formula & case & method & remark & shortest Ru_ads–Ru_surf distance [angstrom] & minimum adsorbate–surface Cl–Ru distance [angstrom] & longest Ru–Cl bond in the adsorbed species [angstrom] \\
\hline
RuCl₄ adsorbed on Ru(0001) already carrying 5.9 Cl adatoms per square nanometre & 1.02 nm² cell & rev-vdW-DF2 & an adsorbed state may be short-lived & 2.32 & 2.38 & 2.39 \\